crystal & space group & functional & result \\
\hline
ZrW2O7 & P-1 & r²SCAN+rVV10 & mass density 8.01 g/cm³; energy relative to competing phases 47 meV/atom; E$_{coh}$ 6.96 eV atom⁻¹; DOS at the Fermi level 0.06 per eV per atom \\
Ba$_{2}$WPN$_{5}$ & Pm & r2SCAN & mass density 5.54 g/cm³; energy relative to competing phases 22 meV/atom; E$_{coh}$ 5.37 eV atom⁻¹ \\